pair of bare Cu(111) and, as its reference, amorphous Ta2O5 with 4.7 OH/nm², initial uptake of dimethylbis(methylcyclopentadienyl)hafnium with no inhibitor, precursor pressure of 10 Pa
functional: transition-state theory on optB88-vdW//r2SCAN+rVV10 (no better than guessing on published processes)
remark: r2SCAN+rVV10 missed its lab check on sticking probabilities; first steps on ideal surfaces, not a film's selectivity; one patch of a glass that a learned potential made; the limits are for a further step that takes 1 s or no time; the slab has a lower form; this approach missed its lab check on selectivity; uptake on Cu(111) may be too high; uptake on Ta2O5 may be too high
lower bound on log10 of the ratio of uptake rates, Cu(111) to Ta2O5, at 150 °C: -9.1
lower bound on log10 of the ratio of uptake rates, Cu(111) to Ta2O5, at 250 °C: -8.2
lower bound on log10 of the ratio of uptake rates, Cu(111) to Ta2O5, at 350 °C: -7.5
upper bound for the uptake rate on Cu(111) relative to that on Ta2O5, as log10, at 150 °C: -5.6
upper bound for the uptake rate on Cu(111) relative to that on Ta2O5, as log10, at 250 °C: -5.7
upper bound for the uptake rate on Cu(111) relative to that on Ta2O5, as log10, at 350 °C: -5.8